DFT results

* Si(100)-(2×1), with one OH and one H on each dimer, and every OH on the same side of the row, reaction O-H* + AlMe3 → O-AlMe2* + CH4 (first ligand exchange), 1.18 nm² cell: rev-vdW-DF2//r2SCAN+rVV10 (remark: not checked against measurements) adsorption energy prior to reaction (negative values indicate binding) -1.21 eV, ΔE from infinitely separated reactants to infinitely separated products -2.31 eV, final-state energy with the by-product desorbed, referenced to the isolated reactants (best site found) -2.45 eV, E(adsorbed products before desorption) − E(separated reactants) -2.47 eV, desorption energy of the gas-phase product 0.16 eV
* α-cristobalite SiO2(101) with 4.9 single silanols per nm², reaction O-MoOCl3* + H2O → O-MoOCl2(OH)* + HCl (co-reactant's ligand exchange; following O-H* + MoOCl4 → O-MoOCl3* + HCl; the grafted Mo is bonded to one O of the surface), 1.63 nm² cell: ωB97M-V//r2SCAN+rVV10 with a CCSD(T) cluster correction (remark: not checked against measurements) adsorption energy prior to reaction, negative for binding -0.90 eV, reaction energy after desorption of the gaseous product, relative to the separated reactants 0.32 eV, energy of reaction from isolated reactants to adsorbed products, before any product desorbs -0.13 eV, desorption energy of the gaseous product 0.45 eV